First-principles data

We ran r2SCAN on Ag2Cd3(P2O7)2 [P-1] and found that its enthalpy of formation is -1.93 eV per atom. We ran r2SCAN on Mg6ZnBi [Amm2] and found that its 450 nm reflectance is 82 %, its 550 nm reflectance is 82 %, its 633 nm reflectance is 81 % and its 650 nm reflectance is 81 %.